Simulation summary

scalar-relativistic MP2 predicts that an isolated pair of neutral He and Nb atoms (lowest electronic state found, spin-unrestricted) (remark: unlike r2SCAN's) has an excess of α over β electrons at an interatomic distance of 0.5 Å of 1, an excess of α over β electrons at an interatomic distance of 0.6 Å of 1, an excess of α over β electrons at an interatomic distance of 0.7 Å of 1, an excess of α over β electrons at an interatomic distance of 0.8 Å of 1, an excess of α over β electrons at an interatomic distance of 0.9 Å of 1 and an excess of α over β electrons at an interatomic distance of 1 Å of 3.
HSE06 predicts that the O_P-v_Ga complex in GaP (lowest-energy structure taken separately for each charge) (remark: not checked against measurements) has an Ω_rel for q = -1 with E_F at the valence-band maximum of -22.5 Å³, a relaxation volume ΔV_rel of the -1 charge state, Fermi energy at the conduction band edge of -19.4 Å³, a lower bound over defect orientations of the formation energy change per unit tensile biaxial strain in the (001) plane, charge -1, Fermi level at VBM of 111 meV/%, a maximum dE_f/dε over defect orientations for biaxial tensile strain in the (001) plane, q = -1, E_F at the VBM of 156 meV/%, a dE_f/dε for uniaxial stress ∥ [110] (ε > 0 in tension, q = -1, E_F = E_VBM, min. over orientations) of 27 meV/% and a strain coefficient of the formation energy (tension positive) for uniaxial loading along [110] with free lateral relaxation, most positive over orientations, charge -1, Fermi level at E_V of 125 meV/%.
ωB97M-V//ωB97X-D3(BJ) gives an intermediate of the gas-phase ligand exchange IrCp(CO)2 + AlH3 → IrH(CO)2 + AlH2Cp (singlet, with both the old and the new bonds) (remark: not checked against measurements) an enthalpy minus the summed enthalpies of the isolated reactants, all at 298 K of -55.9 kJ mol⁻¹.
transition-state theory on optB88-vdW//r²SCAN+rVV10 gives (diisopropylamino)silane adsorbed on a full inhibitor layer of aniline (bound by aniline → C6H6N* + ½ H2; 2.0 per nm²), less one molecule per cell, on bare W(110) surface (surface cell area 1.48 nm²) (remark: not checked against measurements; with estimated vibrations) an activation energy for molecular desorption from the Arrhenius equation at 250 °C of 3.13 eV, a log10[k_des,mol (s⁻¹)] at 150 °C of -18.6, a log10[k_des,mol (s⁻¹)] at 250 °C of -11.4 and a log10[k_des,mol (s⁻¹)] at 350 °C of -6.6.
PBEsol predicts that a random distribution of interstitial oxygen in AlRu [Pm-3m] (defect-to-lattice-site ratio 11.8:100) has a smallest nearest-neighbour separation between oxygen atoms of 2.39 Å, a minimum interatomic distance r_min for O-Al pairs of 1.77 Å, a minimum interatomic distance r_min for O-Ru pairs of 1.96 Å, a smallest nearest-neighbour separation between aluminum atoms of 2.60 Å, a minimum interatomic distance r_min for Al-Ru pairs of 2.40 Å and a smallest nearest-neighbour separation between ruthenium atoms of 2.41 Å.
ωB97M-V//r²SCAN+rVV10 predicts that NH3 on fluorinated bixbyite In2O3(111) (10.1 F/nm²) (undissociated, 0.56 molecules/nm²) (remark: not checked against measurements; one of several forms of this termination; a bond of the surface opens) has an adsorption energy, defined as E(adsorbate/surface) − E(surface) − E(free adsorbate) of -1.82 eV.
PBEsol on HSE06 geometries predicts that interstitial C next to interstitial C in diamond cubic Si [Fd-3m] (charge -1, spin 1/2, about Cs symmetry, nucleus: Si with 4 Si at 2.32 to 2.36 Å, 3.43 Å from the atom with the most spin, mean of 2 alike) has a net unpaired spin inside the atomic Voronoi polyhedron of 0.045 electrons.
LDA on r²SCAN+rVV10 geometries predicts that an unsupported w-GaN(10-10) film (P6_3mc, 6 cation layers) (2×1 slab, coverage of 5 H2O per 33 Å² on each face) (remark: not checked against measurements; some molecules are loosely bound and turn easily; sensitive to the arrangement of H) has a magnitude of the vacuum potential step across the slab of 0.02 eV.
PBE0-D3(BJ)//ωB97X-D3(BJ) predicts that the gas-phase dissociative ionization e⁻ + CH2=CMeCOOMe → CH3C(CH2)CO2 + CH3⁺ + 2 e⁻ (parent molecule: methyl methacrylate) has a thermochemical reaction threshold ΔE(0 K) of 13.51 eV.
transition-state theory on r²SCAN+rVV10 predicts that the reaction C5H13O3Si* + H* → C5H14O3Si at a full inhibitor layer of trimethoxy(propyl)silane (bound by Si(nPr)(OMe)3 + H* → SiC5H13O2* + CH4O; 2.5 per nm²) on a-HfO2 with an OH site density of 6.7 sites/nm² (surface cell area 1.19 nm²) (remark: this method missed its lab check on layers' densities and losses; a higher saddle may lie on the way; one patch of a glass that a learned potential made) has an Arrhenius activation energy for the forward reaction (250 °C) of 1.09 eV, a base-10 logarithm of the forward frequency factor in s⁻¹ at 250 °C of 14.3, a log10 k_fwd (k_fwd in s⁻¹) at 250 °C of 3.8 and a log10 of the back-reaction rate constant in s⁻¹ at 250 °C of 12.6.
r²SCAN+rVV10 predicts that the removal of one surface atom as SiBr(g) on initially bare Si0.5Ge0.5(100), with buckled dimers (p(2×2)), after adsorbing 3.3 Br per nm² (1.23 nm² supercell) (remark: not checked against measurements; an upper bound; one random arrangement of the alloy) has a removal energy at the easiest site found, with any ligands taken from the surface of 4.87 eV.
HSE06 on r²SCAN+rVV10 geometries predicts that rock salt AlN with Sc on 25% of the cation sites (stress-free, one quasi-random Al36Sc12N48 cell) (remark: the same calculation in r2SCAN+rVV10 missed its lab check) has a total energy relative to the wurtzite structure of 92.2 meV per formula unit.
DD-r²SCAN gives the point defect Mg_Si in 3C-CSi [F-43m] (lowest-energy structure taken separately for each charge) (remark: not checked against measurements) a lowest principal value of the defect elastic dipole, q = -1, Fermi energy at the valence-band maximum (expansion positive) of 7.0 eV, a P_2 (principal elastic dipole components ordered P_1 ≤ P_2 ≤ P_3, positive = expansive), q = -1, E_F = E_VBM of 13.6 eV and a largest principal value of the elastic dipole tensor in charge state -1 with the Fermi level at the VBM (positive for lattice expansion) of 13.6 eV.
HSE06-D3(BJ)//r²SCAN+rVV10 predicts that the reaction O-H* + Zr(NMe2)4 → O-Zr(NMe2)3* + HNMe2 (first ligand exchange) on hydroxyl-terminated β-Ga2O3(010), 5.8 terminal OH and 5.8 bridging OH per nm² (1.37 nm² supercell) (remark: r2SCAN+rVV10 missed its lab check on barriers; a barrierless path may exist; other bonds change too) has a ΔE‡ (from the start of the path) of 0.15 eV, a transition state energy with respect to the isolated reactants of -1.65 eV, a reverse barrier from the adsorbed products of 0.92 eV and an overall energy barrier including desorption (largest rise from any state to a later one) of 0.86 eV.
rev-vdW-DF2 gives the surface dissociation step SiCl4* + * → SiCl3* + Cl* on Co/Si-terminated CoSi2(110) (remark: this method missed its lab check; the saddle is mainly another motion than the bond's breaking) an activation energy from the adsorbed reactant of 0.47 eV and an apparent activation barrier, referenced to the gas-phase reactant of 0.05 eV.
PBE0-D3(BJ) predicts that the gas-phase reaction Mo(CO)6 → Mo(CO)5 + CO (remark: the same calculation in ωB97M-V missed its lab check) has a reaction enthalpy Δ_rH at T = 298 K of 170.3 kJ mol⁻¹ and an entropy of reaction at 298 K and 1 bar of 167 J/(mol K).
r2SCAN gives a Ga atom (neighbours O at 1.83, 1.85 and 1.90 Å; nearest metal Zn at 2.87 Å; 1.69 Å from the defect) with the most spin in its sphere at an O vacancy (charge +1; the missing O was bonded to 1 In, 1 Ga and 1 Zn; nearest metals Ga at 1.7 Å, Zn at 1.9 Å, In at 2.3 Å, Ga at 2.8 Å and Ga at 3.3 Å) in a-InGaZnO4 (low density, 5.53 g/cc) (remark: a learned potential made the glass; this form is never the stable one in HSE06) a s-like net spin within the atom's PAW radius of 0.082 electrons, a p spin population ρ_p inside the atom's PAW sphere of 0.097 electrons and an on-site d spin population (PAW sphere) of 0.010 electrons.
LAK + Boltzmann transport with a constant relaxation time predicts that YRh3Si2 [P6/mmm] (r2SCAN structure) (remark: the same calculation in r2SCAN missed its lab check on Hall coefficients for a constant mean free path; so anisotropic that a polycrystal's value can lie far from the mean) has an ordinary low-field Hall coefficient R_H for B ∥ a at 295 K (negative for electrons) of 1.29 ×10⁻¹⁰ m³/C, a normal Hall coefficient at 295 K in a weak magnetic field parallel to c (negative for n-type conduction) of -7.59 ×10⁻¹⁰ m³/C and a low-field ordinary Hall constant at 295 K, averaged over field directions (positive if hole-like) of -1.67 ×10⁻¹⁰ m³/C.
RPBE//rev-vdW-DF2 gives Ru(C2H5)Cp(CO)2 adsorbed on Ru(10-15) precovered with 8.9 NH per nm² (supercell area of 1.69 nm²) (remark: the same calculation in rev-vdW-DF2 missed its lab check on clean surfaces; it binds differently on the clean surface) a change in adsorbate binding energy from the clean surface (positive = weakened, negative = strengthened) of 2.02 eV.
ωB97M(2)//PBE0-D3(BJ) predicts that the gas-phase reaction ZnClBr → ZnBr + Cl has an enthalpy of bond dissociation at 298 K of 425.9 kJ mol⁻¹.
r²SCAN+rVV10 predicts that monoclinic HfO2, space group P21/c, with Te substituted on 12.5% of the cation sublattice (unstressed, disorder represented by a single Hf28Te4O64 quasirandom cell) (remark: not checked against measurements) has a tr(ε_∞)/3 of 4.83.
ωB97M-V without VV10//ωB97X-D3(BJ) gives gaseous SiCl3(OSiH3) (name: trichloro(siloxy)silane) (remark: not checked against measurements) a mean static electronic polarizability ⟨α⟩ of 13.5 Å³.
r²SCAN+rVV10 gives an m-HfO2 (-111) slab in vacuum (P21/c, 6 cation layers) (bare, doped with 1 Al for Hf and 1 F for O per 44 Å² cell, dopants in the middle layers) (remark: not checked against measurements) an average effective coordination number of Al of 5.9, a mean Al–ligand bond length of 1.946 Å, a mean net atomic charge of Al from Bader analysis of 2.53 e, a mean number of cations bound to F of 3, a mean F–ligand bond length of 2.130 Å and a mean net atomic charge of F from Bader analysis of -0.84 e.
a mean-field microkinetic model on r²SCAN+rVV10//rev-vdW-DF2 (worse than guessing on published processes) predicts that two-step thermal ALD of Rh on Rh(211), with a [RhCl(PF3)2]2 dose followed by a B2H6 dose (doses: 10 Pa for 2 s then 100 Pa for 10 s, with 5 s purges) (remark: this model missed its lab check; every site acts as a step edge in the model; saturation is unsure, as dense layers rebuild the surface; the slab's lower magnetic state isn't used; unlimited, CVD-like growth from an endless supply of gas, with solid Rh2P favoured) has a net growth per cycle (GPC) of Rh at 200 °C of 52 atoms/nm² and a net growth per cycle (GPC) of Rh at 300 °C of 40 atoms/nm².
r²SCAN+rVV10 with HSE06 band edges predicts that the point defect Zn_In in AsIn (Δμ_i = 0 for all elements, relative to the elemental phases) (remark: not checked against measurements) has a midgap formation energy of 0.71 eV and an equilibrium charge state for a mid-gap Fermi level of -1 e.
ωB97X-D3(BJ) predicts that gaseous CF2Cl2⁻ (doublet, much stretched, anion of: dichlorodifluoromethane) has a charge on the C atom from Hirshfeld population analysis (HPA) of 0.04 e, a per-atom F Hirshfeld charge of -0.12 e, a minimum Hirshfeld charge on a single Cl atom of -0.63 e, a most positive Hirshfeld charge on a single Cl atom of -0.18 e, a Hirshfeld spin population on the C atom of 0.49 and a per-atom F Hirshfeld spin population of 0.05.
r²SCAN+rVV10 predicts that the etch step F2(g) → 2 F (each on 1 Ge) (F2 breaking its F-F bond) on bare Ge(100) slab with p(2×2) dimer buckling (cell area 1.28 nm²) (remark: its k-points omit Γ, so the gap may be too wide) has a computed E_g of the thin slab before reaction, surface states included of 0.41 eV and a computed HOMO–LUMO gap of the thin slab with the reaction products adsorbed, including surface states of 0.58 eV.
r²SCAN-D4/SMD//B3LYP-D4 with no outer waters gives the aqueous equilibrium [Hf(OH)4(H2O)2] + NH3 ⇌ [Hf(NH3)(OH)4(H2O)] + H2O (remark: not checked against measurements, and ωB97M-V/SMD's mean absolute error on binding constants is 8.1 log units) a log10 equilibrium constant (25 °C) of 2.7.
ωB97M-V/SMD//B3LYP-D4 with no outer waters predicts that the aqueous conversion of [CdCl2(OH)(H2O)2]⁻ (trigonal bipyramidal, singlet) to [CdCl2(OH)]⁻ (trigonal planar, singlet) (water gained or lost referenced to the liquid) (remark: not checked against measurements) has a standard Gibbs energy difference (products − reactants) at 25 °C of 1.1 kJ mol⁻¹.
ωB97M-V//PBE0-D3(BJ) predicts that the gas-phase reaction [Ga(vinyl)Cl2]2 → 2 Ga(vinyl)Cl2 (remark: not checked against measurements) has a dissociation enthalpy (T = 298 K) of 90.6 kJ mol⁻¹, a reaction Gibbs free energy at 298 K and 1 bar of 36 kJ mol⁻¹, a reaction Gibbs free energy at 500 K and 1 bar of -4 kJ mol⁻¹ and a reaction Gibbs free energy at 700 K and 1 bar of -44 kJ mol⁻¹.
DD-PBE0 on r²SCAN geometries gives an extra Mo atom in organosilicate glass (SiCOH) with CH2 as a quarter of its bridges (charge 0, mean over cells) (remark: not checked against measurements; the glass is a bond-switching model; an electronic state is unsure; a lower path may be missing) an E_m for migration 10 Å away from the lowest-energy site of 3.28 eV.
optB88-vdW//rev-vdW-DF2 predicts that the reaction Ti(Cp)* → Ti* + (Cp)* on Si-terminated C54-TiSi2(111) (remark: this method puts whole depositions too far uphill; the surface itself rearranges) has a ΔE_rxn (species adsorbed separately) of 1.85 eV.